crystal  space group  functional  remark  formation energy [eV/atom]  lab value
V5Si3  I4/mcm  HSE06  doubtful: it includes the strain energy of another functional's geometry  -0.68  formation enthalpy -400 kJ/mol (298 K)
MgTaIr<sub>2</sub> intermetallic  P4/mmm  PET-OMAD-S (machine-learned potential)  -  -0.53  -
Nb<sub>2</sub>Ru<sub>3</sub>In intermetallic  P4/mmm  PET-OMAD-S (machine-learned potential)  -  -0.22  -
lanthanum aluminum silicide (La<sub>2</sub>AlSi)  P2<sub>1</sub>/m  LDA  doubtful: it includes the strain energy of another functional's geometry  -0.56  -
sodium silver fluoride (NaAgF<sub>2</sub>)  C2/m  r2SCAN+D4  -  -2.03  -
Ti2PtAgAl2  P-6m2, no. 187  optB88-vdW  doubtful: it includes the strain energy of another functional's geometry  -0.54  -
MgScRhZn intermetallic  F-43m  MACE-MPA-0 (machine-learned potential)  -  -0.52  -
ZnAl2SeTe3  P1  HSE06  -  -0.69  -
BeHg4Te5  Cm  r2SCAN+D4  doubtful: it includes the strain energy of another functional's geometry  -0.21  -
Zr<sub>6</sub>PtPd intermetallic  I4/mmm  LDA  doubtful: it includes the strain energy of another functional's geometry  -0.45  -
ScHf<sub>4</sub>Zn<sub>5</sub> intermetallic  P4/mmm  PET-OMat-S (machine-learned potential)  -  -0.23  -
SrPtCuAl5  Imm2, no. 44  HSE06  doubtful: it includes the strain energy of another functional's geometry  -0.61  -
YTiCu6  Pmm2  MS-PBEl  doubtful: it includes the strain energy of another functional's geometry  -0.13  -
Mg<sub>4</sub>Sc<sub>3</sub>Ag intermetallic  P4/mmm  LDA  doubtful: it includes the strain energy of another functional's geometry  -0.06  -
Fe<sub>4</sub>GaAl<sub>5</sub> intermetallic  P4/mmm  PBEsol  -  -0.28  -
KAuCl2  C2/m  PET-OMat-S (machine-learned potential)  -  -1.27  -
CsUO<sub>3</sub>Br  P2<sub>1</sub>/m  r²SCAN  -  -2.88  -
Na<sub>5</sub>BrI<sub>4</sub>  I4/mmm  HSE06  -  -1.52  -
vanadium tungsten boride (VW<sub>3</sub>B<sub>8</sub>)  P6/mmm  MACE-MPA-0 (machine-learned potential)  -  -0.27  -
Ga<sub>5</sub>PAs<sub>4</sub>  Imm2  LDA  doubtful: it includes the strain energy of another functional's geometry  -0.32  -
barium scandium bismuth oxide (Ba<sub>2</sub>ScBiO<sub>6</sub>)  R-3  SOGGA  -  -2.51  -
indium gallium telluride (In<sub>3</sub>Ga<sub>2</sub>Te<sub>5</sub>)  C2/m  HSE06  doubtful: it includes the strain energy of another functional's geometry  -0.30  -
titanium niobium germanide (TiNb<sub>2</sub>Ge<sub>6</sub>)  C222  SG4  -  -0.56  -
scandium platinum germanide (ScPt<sub>2</sub>Ge)  Cmcm  rSCAN  doubtful: it includes the strain energy of another functional's geometry  -1.05  -